Calculated properties

With r²SCAN, we obtain for BeSe (space group F-43m) (in shear on (111) along [11-2], other stresses relaxed) a shortest Be-Se distance (among the unstrained crystal's neighbours, at the highest stress) of 2.2 Å and a longest Be-Se distance (among the unstrained crystal's neighbours, at the highest stress) of 2.43 Å.